Simulation summary

ZnH$_6$C$_5$O$_4$ in P2/c was studied in r²SCAN+rVV10, where its STH level depth equals 1.92 eV and its energy gain upon hole self-trapping equals 0.58 eV.
Within r2SCAN, La1 O4 Y1 in Cm is found to have a STH level depth of 2.18 eV and an energy gain upon hole self-trapping of 0.955 eV.
CsBe4(BO3)3 in Pnma was studied in r2SCAN, where its STH level depth equals 2.54 eV and its energy gain upon hole self-trapping equals 1.10 eV.
O24 Sm1 Y15 in C2 was studied in r2SCAN, where its STH level depth equals 1.47 eV and its energy gain upon hole self-trapping equals 0.518 eV.
BaB2Se6 in Cmce was studied in r2SCAN, where its STH level depth equals 0.44 eV and its energy gain upon hole self-trapping equals 0.05 eV.
Within r2SCAN, BaCaGa4O8 in Imm2 is found to have a STH level depth of 2.68 eV and an energy gain upon hole self-trapping of 1.004 eV.
Within r2SCAN, cubic Y$_2$O$_3$ is found to have a STH level depth of 1.51 eV, an energy gain upon hole self-trapping of 0.51 eV and an O-centered hole polaron level depth of 1.51 eV.
Mg3 O12 Si4 in Cc was studied in r²SCAN+rVV10, where its STH level depth equals 3.32 eV and its energy gain upon hole self-trapping equals 1.703 eV.
Within r²SCAN+rVV10, N9 Sb1 in R$\bar{3}$ is found to have a STH level depth of 1.81 eV and an energy gain upon hole self-trapping of 0.488 eV.
Within r2SCAN, HfMoO5 in C2/c is found to have a STH level depth of 1.95 eV and an energy gain upon hole self-trapping of 0.74 eV.
K1 O4 Sr1 V1 in P2$_1$2$_1$2$_1$ was studied in r2SCAN, where its STH level depth equals 1.81 eV, its energy gain upon hole self-trapping equals 0.52 eV and its O-centered hole polaron level depth equals 1.81 eV.
Within r²SCAN+rVV10, Cd2SnO4 in Pbam is found to have a STH level depth of 0.52 eV and an energy gain upon hole self-trapping of 0.14 eV.
Within r²SCAN+rVV10, K3Si(NO3)F6 in P63/mmc is found to have a STH level depth of 1.98 eV and an energy gain upon hole self-trapping of 0.89 eV.
Bi2O2(TeO3) in Aem2 was studied in r²SCAN+rVV10, where its STH level depth equals 0.93 eV and its energy gain upon hole self-trapping equals 0.30 eV.
Within r2SCAN, B1 Ga1 O4 Sr1 in Pnma is found to have a STH level depth of 2.73 eV and an energy gain upon hole self-trapping of 1.022 eV.
Cs2AsCl5 in I4mm was studied in r²SCAN+rVV10, where its STH level depth equals 1.80 eV and its energy gain upon hole self-trapping equals 0.74 eV.
Within r2SCAN, alpha-cristobalite SiO$_2$ is found to have a STH level depth of 1.87 eV and an energy gain upon hole self-trapping of 0.598 eV.
K2 O11 Ta4 in R$\bar{3}$c was studied in r2SCAN, where its STH level depth equals 2.10 eV, its energy gain upon hole self-trapping equals 0.72 eV and its O-centered hole polaron level depth equals 2.10 eV.
Within r2SCAN, Ca1 Li2 O4 Si1 in I$\bar{4}$2m is found to have a STH level depth of 2.28 eV and an energy gain upon hole self-trapping of 0.727 eV.
Within r²SCAN+rVV10, Ga2 S2 Te1 in I4$_1$md is found to have a STH level depth of 0.29 eV and an energy gain upon hole self-trapping of 0.07 eV.
Within r2SCAN, Ga2 O5 Pb1 in Cmcm is found to have a STH level depth of 1.80 eV and an energy gain upon hole self-trapping of 0.69 eV.
O6 Sn1 Ti2 in P$\bar{3}$1m was studied in r2SCAN, where its STH level depth equals 1.51 eV and its energy gain upon hole self-trapping equals 0.493 eV.
C6H6ON2S2 in P21 was studied in r²SCAN+rVV10, where its STH level depth equals 0.56 eV and its energy gain upon hole self-trapping equals 0.228 eV.
Within r²SCAN+rVV10, C2 La1 Li1 O6 in C2/c is found to have a STH level depth of 2.25 eV and an energy gain upon hole self-trapping of 0.91 eV.